Simulation summary

We ran rigid-ion Morse (force field) on CaSc2O4 (Pnma) (+4.5% uniaxial strain along [010], other dimensions held) and found that its energy relative to the unstrained cell is 22.62 meV/atom and its uniaxial stress, positive in tension is 12.96 GPa.

We ran TM on YTi2N3 (I4/mmm) (+2% biaxial strain in the (001) plane) and found that its energy relative to the unstrained cell is 12.74 meV/atom and its mean in-plane stress, positive in tension is 9.133 GPa.

When Ir7 Ni2 Rh1 (P3m1) (ε_[0001] = -3%, uniaxial) is calculated with r2SCAN, the energy relative to the unstrained cell is 16.33 meV/atom and the uniaxial stress, positive in tension is -13.42 GPa.

When Ge3 Pb1 S1 Se3 (Cm) (ε_[010] = -2.25%, uniaxial) is calculated with MACE-MPA-0 (machine-learned potential), the energy relative to the unstrained cell is 1.483 meV/atom and the uniaxial stress, positive in tension is -0.837 GPa.